Simulation summary

AgAlTe2 (silver aluminium telluride) [I-42d], aluminum-on-tellurium antisite defect (AlTe) by r2SCAN+rVV10 with HSE06 band edges → unpaired electrons (charge +1) 0.00, unpaired electrons (charge 0) 1, unpaired electrons (charge -1) 0.00, unpaired electrons (charge -2) 1
LaSb2 (lanthanum diantimonide) [Cmce], La–Sb exchange defect, charge: 0 by r2SCAN+rVV10 → energy to exchange two nearby atoms 2.55 eV
β-silicon nitride [P6_3/m], complex formed by a carbon-for-nitrogen substitution and an oxygen-for-nitrogen substitution (CN–ON) by PBE0 → transition level above valence band (+2/+1) 1.04 eV, transition level above valence band (+1/0) 1.59 eV
AlN, Ni migration by the interstitial mechanism, wurtzite, charge 0 by CCSD(T) embedded in RPA+ (remark: this method missed its lab check) → migration barrier (within the (0 0 1) plane) 1.02 eV